{"formula": "CsRbPdCuCl6", "sg": "I-4m2", "xc": "SevenNet-l3i5 (machine-learned potential)", "enthalpy of formation [eV atom⁻¹]": -1.16}
{"formula": "Zr3FeZn2", "sg": "P4/mmm", "xc": "r²SCAN", "enthalpy of formation [eV atom⁻¹]": -0.24}
{"formula": "K4PtP2S8", "sg": "P-1", "xc": "GGA-PBEsol", "enthalpy of formation [eV atom⁻¹]": -0.87}
{"formula": "MgSiP2", "sg": "Cm", "xc": "vdW-DF2", "enthalpy of formation [eV atom⁻¹]": -0.48}
{"formula": "CdZnHg2Se3Te", "sg": "Cm", "xc": "GGA-PBEsol", "enthalpy of formation [eV atom⁻¹]": -0.34}
{"formula": "BaCu4As2", "sg": "Cmmm", "xc": "r²SCAN", "enthalpy of formation [eV atom⁻¹]": -0.43}
{"formula": "RhNiAl2", "sg": "Cmmm", "xc": "MACE-MPA-0 (machine-learned potential)", "enthalpy of formation [eV atom⁻¹]": -0.86}
{"formula": "Sc4Mo4Sn3Ge", "sg": "I4mm", "xc": "r2SCAN+SOC", "enthalpy of formation [eV atom⁻¹]": -0.34}